DFT results

the gas-phase reaction WO2Br2 → WO2Br + Br by PBE0-D3(BJ) -> reactant W-Br distance to the leaving group 2.392 angstrom, sum of Wiberg-Mayer bond orders to the leaving ligand 0.93, inverse compliance constant of the breaking bond 258 N/m, q_Bader(leaving ligand) in the reactant -0.44 e, unrelaxed electronic dissociation energy 416 kJ/mol